DFT results

1. hydroxylated α-Al2O3(0001) surface with 15.3 bridging OH groups per nm², C atom (in C8H8O2Ru; bonded to 2 H and 2 C; one of 2 alike) of the adsorbed product of the step Ru(chd)(CO)3 → Ru(chd)(CO)2* + CO (chd = 1,3-cyclohexadiene), at a coverage of 0.73/nm²: HSE06 ΔSCF on r2SCAN+rVV10 geometries (remark: its lab check passed, but had no case like this; the product may have lower forms) core-level C 1s binding energy (from the vacuum level of the adsorbate-free surface, calibrated to one measured line) 289.22 eV
2. gaseous tetrakis(dimethylamino)germane (Ge(NMe2)4), C atom (bonded to 3 H and N; one of 8 alike), isolated molecule: PBEsol ΔSCF on r2SCAN+rVV10 geometries core-level C 1s binding energy (from the vacuum level, calibrated to one measured line) 290.96 eV, core-level C 1s binding-energy shift (relative to C bonded to 4 H in gaseous CH4) 0.12 eV
3. bare Mo(110), C atom (bonded to 3 C and Ru; one of 2 alike) of intact adsorbed Ru(EtCp)2, coverage 0.89 per nm²: r2SCAN ΔSCF on r2SCAN+rVV10 geometries (remark: its lab check passed, but had no case like this; partly dissociated, with a bond stretched by over 18%) core-level C 1s binding energy (from the Fermi level, calibrated to one measured line) 284.41 eV
4. bare TiN(100), C atom (bonded to 3 H and N; one of 10 alike) of intact adsorbed Ta(NMe2)5, coverage 0.86 per nm²: RPBE ΔSCF on r2SCAN+rVV10 geometries (remark: its lab check passed, but had no case like this; the hole is probably overscreened in this small cell) core-level C 1s binding energy (from the Fermi level, calibrated to one measured line) 286.06 eV
5. amorphous Ta2O5 bearing 4.7 OH groups per square nanometer, C atom (in C2H6Al; bonded to 3 H and Al; one of 2 alike) of the adsorbed product of the step O-H* + AlMe3 → O-AlMe2* + CH4, at a coverage of 0.79/nm²: r2SCAN ΔSCF on r2SCAN+rVV10 geometries (remark: its lab check passed, but had no case like this; one small patch, and a learned potential made the glass; the surface is metastable, as it has a lower form; the product may have lower forms) core-level C 1s binding energy (from the vacuum level of the adsorbate-free surface, calibrated to one measured line) 287.40 eV
6. clean (110)-oriented RuAl surface, C atom (bonded to H and 2 C, and to 2 Ru of the surface) of intact adsorbed Ru(EtCp)2, at a coverage of 1.00/nm²: r2SCAN ΔSCF on r2SCAN+rVV10 geometries (remark: its lab check passed, but had no case like this; partly dissociated, with a bond stretched by over 18%; at best metastable, as a reacted form is lower) core-level C 1s binding energy (from the Fermi level, calibrated to one measured line) 284.58 eV
7. α-cristobalite SiO2(101) slab terminated by 2.4 Me3SiO and 2.4 OH groups per nm² of surface, surface C atom (bonded to 3 H, and to C of the adsorbate; 0.2 Å below the adsorbate-free surface's top heavy atom) beside reacted acetic acid (turned into C3H7O2 (with CH3 from the slab, on Si)), at a coverage of 0.61/nm²: r2SCAN ΔSCF on r2SCAN+rVV10 geometries (remark: its lab check passed, but had no case like this; one of several forms of this termination; other products may be lower) core-level C 1s binding energy (from the vacuum level of the adsorbate-free surface, calibrated to one measured line) 289.76 eV
8. bare Cu(111), C atom (bonded to 3 H and N; one of 6 alike) of intact adsorbed SiH(NMe2)3, coverage 1.14 per nm²: RPBE ΔSCF on r2SCAN+rVV10 geometries (remark: its lab check passed, but had no case like this) core-level C 1s binding energy (from the Fermi level, calibrated to one measured line) 285.61 eV
9. amorphous InGaZnO4 bearing 6.9 OH groups per square nanometer, C atom (bonded to 3 H and O) of intact adsorbed MeOH, at a coverage of 0.86/nm²: PBEsol ΔSCF on r2SCAN+rVV10 geometries (remark: its lab check passed, but had no case like this; one small patch, and a learned potential made the glass; the surface is metastable, as it has a lower form; at best metastable, as a reacted form is lower) core-level C 1s binding energy (from the vacuum level of the adsorbate-free surface, calibrated to one measured line) 291.56 eV
10. OH-terminated m-HfO2(-111) (terminal OH: 2.3 nm⁻², bridging OH: 2.3 nm⁻²), C atom (in C4H10Al; bonded to 2 H, C and Al; C-C 1.53 Å, C-Al 2.01 Å) of the adsorbed product of the step O-H* + AlEt3 → O-AlEt2* + C2H6, at a coverage of 0.76/nm²: r2SCAN ΔSCF on r2SCAN+rVV10 geometries (remark: its lab check passed, but had no case like this; the product may have lower forms) core-level C 1s binding energy (from the vacuum level of the adsorbate-free surface, calibrated to one measured line) 288.58 eV
11. hydroxylated m-ZrO2(-111) slab with 4.5 bridge-bonded OH per nm² of surface, C atom (bonded to O and Mo; one of 6 alike) of intact adsorbed Mo(CO)6, at a coverage of 0.75/nm²: PBEsol ΔSCF on r2SCAN+rVV10 geometries (remark: its lab check passed, but had no case like this; less sure, as electrons probably drifted into a level that the hole pulls down) core-level C 1s binding energy (from the vacuum level of the adsorbate-free surface, calibrated to one measured line) 292.73 eV
12. bare (110)-oriented tungsten surface, C atom (in C3H9Si; bonded to 3 H and Si, and to W of the surface; one of 2 alike) of reacted SiMe3Cl (split into C3H9Si (on W) and Cl (on W)), at a coverage of 0.88/nm²: r2SCAN ΔSCF on r2SCAN+rVV10 geometries (remark: its lab check passed, but had no case like this; other products may be lower) core-level C 1s binding energy (from the Fermi level, calibrated to one measured line) 283.87 eV
13. bare (0001)-oriented ruthenium surface, C atom (in C2H6N; bonded to 3 H and N; one of 4 alike) of the adsorbed product of the step Ti(NMe2)3* → Ti(NMe2)2* + NMe2* (earlier: Ti(NMe2)4 dissociates at its bond to NMe2), at a coverage of 0.99/nm²: RPBE ΔSCF on r2SCAN+rVV10 geometries (remark: its lab check passed, but had no case like this; the product may have lower forms) core-level C 1s binding energy (from the Fermi level, calibrated to one measured line) 285.34 eV
14. gaseous trimethoxy(propyl)silane (Si(nPr)(OMe)3), C atom (bonded to 3 H and C), isolated gas-phase molecule: HSE06 ΔSCF on r2SCAN+rVV10 geometries core-level C 1s binding energy (from the vacuum level, calibrated to one measured line) 290.44 eV, core-level C 1s binding-energy shift (relative to C bonded to 4 H in gaseous CH4) -0.40 eV
15. H/Si(100)-(2×1) (1 ML, one H per dimer atom), C atom (bonded to 2 H, and to 2 Si of the surface) of intact adsorbed CH2, at a coverage of 0.85/nm²: r2SCAN ΔSCF on r2SCAN+rVV10 geometries (remark: at best metastable, as a reacted form is lower; a bond of the surface opens) core-level C 1s binding energy (from the vacuum level of the adsorbate-free surface, calibrated to one measured line) 287.47 eV
16. bare Rh(111), C atom (in CH3; bonded to 3 H, and to 2 Rh of the surface) of reacted SiMe3Cl (split into C2H6Si (on Rh), CH3 (on Rh) and Cl (on Rh)), coverage 1.01 per nm²: r2SCAN ΔSCF on r2SCAN+rVV10 geometries (remark: its lab check passed, but had no case like this; other products may be lower) core-level C 1s binding energy (from the Fermi level, calibrated to one measured line) 283.85 eV